hybrid DFT (HSE06) predicts that scheelite scandium vanadate has a ΔHf of -3.01 eV/atom.

DFT (r2SCAN) predicts that LaPSe (Pnma) has a ΔHf of -1.79 eV/atom.